Computed values

V3S5Se (space group Cm) was studied in r2SCAN meta-GGA, where its near-Fermi-level density of states (DOS, window half-width ≈ 0.2 eV) equals 0.497 states/eV per atom. Pt$_3$S$_4$Se$_2$ (space group #12) was studied in optB88-vdW (remark: doubtful: it includes the strain energy of another functional's geometry), where its formation energy equals -0.44 eV per atom. ordered CsPbICl$_{1.5}$Br$_{0.5}$ (space group #38) (sheared by +1.8% between the [100] and [001] axes) was studied in HSE06 hybrid DFT, where its calculated E$_g$^dir equals 2.385 eV, its energy difference ΔE with respect to the unstrained lattice equals 0.201 meV/atom and its stress in shear equals 0.089 GPa. Within PET-OMat-S (machine-learned potential), Sc$_2$Ni$_2$Sn (space group #71) is found to have a formation energy of -0.58 eV per atom. Sn$_3$GeSi$_2$ (space group #44) was studied in DFT (PBEsol), where its near-Fermi-level density of states (DOS, window half-width ≈ 0.2 eV) equals 0.058 states/eV per atom, its G$_{VRH}$ equals 33.85 GPa, its isotropic Young's modulus in the Voigt–Reuss–Hill (VRH) scheme equals 84.87 GPa, its Poisson's ratio (Voigt–Reuss–Hill average) equals 0.254, its Vickers hardness predicted by an empirical model equals 5.111 GPa and its longitudinal sound velocity v$_l$ (polycrystalline) equals 4.578 km s⁻¹. MgTaNi2 (space group P4/mmm) was studied in TPSS, where its formation energy equals -0.16 eV per atom. Within MS2, Be$_5$Pt (space group #216) (-3.6% equibiaxial strain in (001)) is found to have an atomic volume of 8.3 Å³/atom. Within HISS, AgTaCl$_6$ (space group #148) is found to have an atomic volume of 26.3 Å³/atom.